When Cd₄Hg₂Se₂TeS₃ in #5 (at a pressure of 6 GPa) is calculated with GGA-PBEsol (remark: without LO-TO splitting), the highest-frequency Γ mode without LO–TO splitting is 317 cm⁻¹.
When RhPd₂Sn in #123 is calculated with HSE, the bulk elastic modulus is 185 GPa.
When Sn2TaSb3O12 in P1 is calculated with HSE, the V/N is 13 Å³/atom.
When TaNiSi in #216 is calculated with PBEsol+DMFT, the largest persistent d-electron local moment in the paramagnet is 0.043 Bohr magnetons, the largest instantaneous d-electron local moment is 1.034 Bohr magnetons and the mass enhancement factor is 1.054.
We ran rVV10 on RuNO2F6 in Cmmm (remark: doubtful) and found that its hole effective mass (harmonic mean over directions) is 5.627 m₀.
When NaLi2SbBr6 in R-3 is calculated with PBEsol+D3(BJ), the electron effective mass is 0.72 m₀.
When D019 Ni₃Sn (-2.4% uniaxial strain parallel to [11̄00]) is calculated with vdW-DF-cx, the average DOS within approximately ±0.2 eV of the Fermi level is 0.585 states/eV per atom.
When Na₂MgHgF₆ in #146 (+1% uniaxial strain parallel to [11̄00]) is calculated with r²SCAN (remark: without LO-TO splitting), the highest-frequency Γ mode without LO–TO splitting is 459 cm⁻¹.
We ran PET-OMAD-S+D3(BJ) (machine-learned potential) on AlN in Fm-3m (-0.5% biaxial strain in the (111) plane) and found that its E_strained − E_unstrained is 0.971 meV per atom and its half-trace of the in-plane stress tensor (compression negative) is -3.806 GPa.
We ran PET-OMAD-S+D3(BJ) (machine-learned potential) on WAlO₄ in #12 ((001) biaxial strain, ε = -1%) and found that its E_strained − E_unstrained is 2.552 meV per atom and its half-trace of the in-plane stress tensor (compression negative) is -4.080 GPa.
We ran vdW-DF3-opt1 on Mg2CdTe3 in Cmc21 and found that its theoretical smallest valence-to-conduction band gap at the same k-point is 1.816 eV.
As measured, unstrained CdSiP2 (chalcopyrite, I-42d) has a band gap of 2.2 eV (0 K). We ran HSE on chalcopyrite CdSiP₂ ((100) biaxial strain, ε = -1%) and found that its theoretical E_gap is 1.9 eV.
When BeHg₂Zn₂Se₅ in #119 (+2.4% uniaxial strain parallel to [100]) is calculated with PET-OMAD-S+D3(BJ) (machine-learned potential), the V/N is 23 Å³/atom.
When Sc₅Rh in #12 is calculated with r²SCAN, the average DOS within approximately ±0.2 eV of the Fermi level is 1.184 states/eV per atom.
We ran PET-OMat-S (machine-learned potential) on Zr₃MoPt₂ in #123 and found that its second-order elastic constant C44 is 37.30 GPa, its isotropic Poisson ratio (VRH) is 0.371, its longitudinal acoustic velocity (polycrystalline average) is 4.345 km s⁻¹, its S-wave velocity of the polycrystalline material is 1.970 km s⁻¹ and its Debye temperature from elastic constants is 249.1 K.
We ran HSE on Cd₂STe in #31 (at a pressure of 0.5 GPa) and found that its theoretical E_gap is 1.2 eV.
When Zr₃AgZn₂ in #123 (+1.6% (001) biaxial strain, out-of-plane dimension fixed) is calculated with PET-MAD-S 1.6 (machine-learned potential) (remark: without LO-TO splitting), the highest-frequency Γ mode without LO–TO splitting is 174 cm⁻¹.
When YAlO3 in P3m1 (-1% biaxial strain in the (0001) plane) is calculated with DD-r²SCANH, the theoretical smallest valence-to-conduction band gap at the same k-point is 6.067 eV.
When LiLaSTe in #156 is calculated with HISS, the bulk elastic modulus is 38 GPa.
When Ga2SnTe in I-42d is calculated with PET-OMat-S (machine-learned potential), the bulk elastic modulus is 35 GPa.
When VSi in P213 is calculated with OFR2, the theoretical E_gap is 0.0 eV.
When CrAu5 in Cmmm (-2.25% biaxial strain in the (001) plane, other dimensions held) is calculated with r²SCAN, the total magnetic moment per atom is 0.0 Bohr magnetons per atom.
We ran OFR2 on Ga₃BP₄ in #115 and found that its V/N is 18 Å³/atom.
When AuAsS₂ in #8 is calculated with OFR2 (remark: doubtful: the gap is so narrow that the bands may be crossed or inverted), the theoretical smallest valence-to-conduction band gap at the same k-point is 0.361 eV.